First-principles data

Calculations on a neutral vacant Mo site in Ta₂WMoN₄ (tantalum tungsten molybdenum nitride) in P2/m (32-atom simulation cell) with DFT-r2SCAN yield an electronic density of states near the Fermi level (within about 0.4 eV) of 0.320 states/eV per atom. Calculations on Ag incorporated on the Rh sublattice (next to 8 Cu and 4 Rh) in intermetallic Rh₃Cu₄ in I4/mmm (dopant: Ag, 16.7%) with WC yield an electronic density of states near the Fermi level (within about 0.4 eV) of 0.794 states/eV per atom.